DFT-HSE06 predicts that a Ta2Mo2CN(11-20) slab [P-3m1, trigonal] (9.3 Å thick layer) has a density of states within about 0.2 eV of the Fermi level of 0.417 states/eV per atom.